Simulation summary

Formula  Symmetry  Case  lab value  Method  Remark  Debye characteristic temperature from elastic data [K]
tetragonal ZnHgSnGeP4  I-4, no. 82  -  -  SG4  -  315.8
monoclinic Mg2Pb2PAs3  C2, no. 5  -  -  PET-OMAD-S (machine-learned potential)  -  197.6
tetragonal CaInSe2  P4/mmm, no. 123  -  -  r2SCAN  -  241.3
monoclinic Ta5Cr  C2/m, no. 12  -  -  HSE06  -  228.1
Cd2MgSTe2  P3m1  -  -  PBEsol  -  178.8
orthorhombic scandium orthoniobate  Pnc2, no. 30  -  -  PBEsol  -  544.5
tetragonal BaSrCa2P2O  I4mm, no. 107  -  -  PBEsol  -  362.4
monoclinic Rb2ThPbSeS3  Pm, no. 6  -  -  PBEsol  -  208.7
marcasite FeS2  Pnnm  at 4 GPa  FeS2 (phase not stated) at ambient pressure: Debye temperature 645 K (calorimetric, low-temperature limit)  PBEsol  -  743.5
orthorhombic Zr2ZnGa5  Cmmm, no. 65  -  -  r2SCAN  -  412.5
monoclinic InAl3SbAs3  Pm, no. 6  -  -  MACE-MPA-0 (machine-learned potential)  -  290.9
rhombohedral HgBe3S3Se  R3m, no. 160  -  -  PBEsol  -  376.7
orthorhombic In3PAsN  Imm2, no. 44  -  -  PET-MAD-S 1.6 (machine-learned potential)  -  286.4
Rb2MgSiTe4  I-42m  -  -  BLYP  -  121.8
tetragonal GaMoO4F  P4/nmm, no. 129  -  -  PBEsol  -  455.0
orthorhombic In3As2Sb  Cmc21, no. 36  -  -  PET-OMAD-S (machine-learned potential)  -  207.2
cubic Ba6SnGeO2  Fm-3m, no. 225  -  -  PBEsol  -  231.3
rhombohedral Mg2Zn3SeTe4  R3m, no. 160  -  -  PBEsol  -  215.2
orthorhombic YSc2InN4  Pmmm, no. 47  -  -  PBEsol  -  639.8
tetragonal BaSrSn2N4  I-4, no. 82  -  -  PET-OMAD-S (machine-learned potential)  -  287.6
tetragonal Zn2SnS4  I-4, no. 82  -  -  HSE06  -  291.8
tetragonal Ta2WAl  P4/mmm, no. 123  -  -  PBEsol  -  329.4
Au3CoNi2O6  C2/m  -  -  SevenNet-l3i5 (machine-learned potential)  not the ground state  260.0
rhombohedral Sr2PdCu  R3m, no. 160  -  -  PBEsol  -  162.5
YSc3Al4Si4  Cm  -  -  PBEsol  -  550.0
rhombohedral AlPtS2  R-3m, no. 166  -  -  PBEsol  -  285.7
tetragonal SrSiP2  I-42d, no. 122  -  -  HISS  -  354.5
rhombohedral In4SiGe3O14  R-3m, no. 166  -  -  PBEsol  -  560.2
orthorhombic Nb5Ru  Cmmm, no. 65  -  -  PBEsol  -  362.4
PbSc2GeO6  R3  -  -  PBEsol  -  446.7
trigonal BaMgCu2V2O8  P-3, no. 147  -  -  PBEsol  -  425.6
monoclinic RbTaSI2Cl2  C2, no. 5  -  -  r2SCAN  -  100.6